Computed values

Within rev-vdW-DF2, the Rh(110) slab with a single Mo-for-Rh substitution at 1.2 Å depth is found to have a vertical position of Mo above the clean surface's outermost atoms of -1.15 Å, a deviation of the molybdenum atom from the regular lattice position of 0.05 Å, a minimum Mo–Rh interatomic distance of 2.57 Å, a q_Bader(Mo) of 0.98 e and a largest host-lattice atomic displacement u_max of 0.05 Å.
the Si-terminated PtSi(011) slab with one Mo atom substituted for Si in its uppermost atomic plane (lattice constants ordered b < a < c, molybdenum displaced from the site upon relaxation) was studied in rev-vdW-DF2, where its vertical position of Mo above the clean surface's outermost atoms equals -1.52 Å, its deviation of the molybdenum atom from the regular lattice position equals 1.63 Å, its minimum Mo–Si interatomic distance equals 2.43 Å, its minimum Mo–Pt interatomic distance equals 2.58 Å, its q_Bader(Mo) equals 0.60 e and its largest host-lattice atomic displacement u_max equals 1.01 Å.
Mo in place of one Si atom in the top plane of the Co/Si-terminated CoSi2(110) surface (Mo relaxes off the site) was studied in rev-vdW-DF2, where its vertical position of Mo above the clean surface's outermost atoms equals 0.07 Å, its deviation of the molybdenum atom from the regular lattice position equals 2.31 Å, its minimum Mo–Si interatomic distance equals 2.42 Å, its minimum Mo–Co interatomic distance equals 2.67 Å, its q_Bader(Mo) equals 0.26 e and its largest host-lattice atomic displacement u_max equals 0.25 Å.
Within rev-vdW-DF2, substitutional Mo at a top-layer Ni site of the Ni-terminated δ-Ni2Si(100) surface (axes chosen so that b < a < c) is found to have a vertical position of Mo above the clean surface's outermost atoms of 0.28 Å, a deviation of the molybdenum atom from the regular lattice position of 0.28 Å, a minimum Mo–Si interatomic distance of 2.44 Å, a minimum Mo–Ni interatomic distance of 2.63 Å, a q_Bader(Mo) of 0.29 e and a largest host-lattice atomic displacement u_max of 0.11 Å.
Within rev-vdW-DF2, the Ir(100) slab with a single Mo-for-Ir substitution at 1.8 Å depth (remark: the real surface reconstructs, unlike this one) is found to have a vertical position of Mo above the clean surface's outermost atoms of -1.75 Å, a deviation of the molybdenum atom from the regular lattice position of 0.07 Å, a minimum Mo–Ir interatomic distance of 2.61 Å, a q_Bader(Mo) of 1.13 e and a largest host-lattice atomic displacement u_max of 0.02 Å.
substitutional Mo at the Ru site 4.3 Å below the Al-terminated RuAl(100) surface was studied in rev-vdW-DF2, where its vertical position of Mo above the clean surface's outermost atoms equals -4.49 Å, its deviation of the molybdenum atom from the regular lattice position equals 0.18 Å, its minimum Mo–Ru interatomic distance equals 2.53 Å, its minimum Mo–Al interatomic distance equals 2.66 Å, its q_Bader(Mo) equals -0.26 e and its largest host-lattice atomic displacement u_max equals 0.27 Å.
molybdenum replacing one silicon atom in the topmost atomic plane of the nickel/silicon-terminated (111) surface of NiSi (axes chosen so that b < a < c) was studied in rev-vdW-DF2 (remark: run without spin, though it may be magnetic; a whole plane shifted sideways, so it may depend on the slab's size; metastable, as a structure with a displaced host atom lies lower), where its vertical position of Mo above the clean surface's outermost atoms equals -0.15 Å, its deviation of the molybdenum atom from the regular lattice position equals 0.60 Å, its minimum Mo–Ni interatomic distance equals 2.37 Å, its minimum Mo–Si interatomic distance equals 2.50 Å, its q_Bader(Mo) equals 0.45 e and its largest host-lattice atomic displacement u_max equals 1.00 Å.
Within rev-vdW-DF2, Al/Ni-terminated NiAl(110) with one Ni atom 0.2 Å below the surface replaced by Mo is found to have a vertical position of Mo above the clean surface's outermost atoms of 0.04 Å, a deviation of the molybdenum atom from the regular lattice position of 0.24 Å, a minimum Mo–Al interatomic distance of 2.58 Å, a minimum Mo–Ni interatomic distance of 2.91 Å, a q_Bader(Mo) of -1.49 e and a largest host-lattice atomic displacement u_max of 0.11 Å.
the Ti(0001) slab with a single Mo-for-Ti substitution at 4.5 Å depth was studied in rev-vdW-DF2 (remark: magnetic, but relaxed without spin; run without spin, though it may be magnetic), where its vertical position of Mo above the clean surface's outermost atoms equals -4.51 Å, its deviation of the molybdenum atom from the regular lattice position equals 0.39 Å, its minimum Mo–Ti interatomic distance equals 2.70 Å, its q_Bader(Mo) equals -1.77 e and its largest host-lattice atomic displacement u_max equals 0.22 Å.
Within rev-vdW-DF2, Mo in place of one Ti atom 4.2 Å below the TiN(100) surface is found to have a vertical position of Mo above the clean surface's outermost atoms of -4.21 Å, a deviation of the molybdenum atom from the regular lattice position of 0.03 Å, a minimum Mo–N interatomic distance of 2.15 Å, a q_Bader(Mo) of 1.40 e and a largest host-lattice atomic displacement u_max of 0.09 Å.